Calculated properties

crystal, symmetry, case, functional, remark, result
TaW2Mo, Pmmm, -, LAK, -, density of states N(E) averaged over approximately E_F ± 0.4 eV 0.423 states/eV per atom
Sr-Au-Zn-Sn compound SrAu2ZnSn, I-4m2, "(1 0 0) face, thickness t = 8.8 Å", DFT-PBEsol, -, workfunction 3.8 eV
cadmium tin tungsten oxide CdSnWO6, P4_2nm, "neutral missing O atom (v_{O}) (4-fold site), 36-atom supercell, referenced to the pure elements", DFT-PBEsol, -, defect formation enthalpy ΔH_f 3.6 eV
potassium gallium selenide KGaSe2, C2/c, "(0 0 1) face, thickness t = 21.4 Å", DFT-HSE06, -, ionization potential 5.9 eV
bismuth gallium oxide BiGaO3, Pmc2_1, "(0 1 0) face, thickness t = 17.6 Å", DFT-r2SCAN, -, ionization potential 5.5 eV
scandium bismuth sulfide Sc2BiS, R-3m, "W on the Bi site (W_{Bi}), sublattice concentration 1/7", DFT-PBEsol, -, density of states N(E) averaged over approximately E_F ± 0.4 eV 0.622 states/eV per atom
RuAl12, Im-3, -, PET-OMat-S (machine-learned potential), without LO-TO splitting, maximum zone-center phonon frequency (no LO-TO splitting) 353 cm⁻¹
Ru-Rh compound RuRh4, I4/m, "(0 0 1) face, thickness t = 3.8 Å", mBEEF, doubtful: it includes the strain energy of another functional's geometry, surface energy 2.6 J/m2
SnSb2Te4, R-3m, "Ga on the Sn site (Ga_{Sn}), sublattice concentration 1/4", r2SCAN+rVV10, -, ΔE_sub 0.3 eV
barium copper bismuth arsenide BaCuBiAs, P4/nmm, "(1 0 0) face, thickness t = 6.5 Å", DFT (LDA), -, computed E_g 0.0 eV
Sc-Mo compound Sc3Mo4, I4/mmm, "(1 0 1) face, thickness t = 9.4 Å", DFT-PBEsol, -, workfunction 3.7 eV
TaCu5, P4/mmm, "(110) surface, 7.7 Å film", r2SCAN+D3(BJ)-ATM+SOC, doubtful: it includes the strain energy of another functional's geometry, surface energy 2.2 J/m2
Pb8S3SeTe4, R-3m, -, DFT-r2SCAN, -, a-axis length 8.880 Å; unit cell dimension c 21.71 Å
Hf5TiC3N3, P3m1, -, DFT-HSE06, -, density of states N(E) averaged over approximately E_F ± 0.4 eV 0.207 states/eV per atom
Ba2Ag, P31m, "neutral Ba vacancy (11-fold site), 27-atom cell", DFT-PBEsol, -, average nearest-neighbor outward relaxation at the defect site -0.123 Å; largest displacement magnitude among host-lattice atoms 1.246 Å
strontium calcium gallium silicide SrCaGaSi, Amm2, -, DFT-PBEsol, doubtful: it relaxed to a cell whose proportions differ from the given one's by over 8%, density of states N(E) averaged over approximately E_F ± 0.4 eV 0.433 states/eV per atom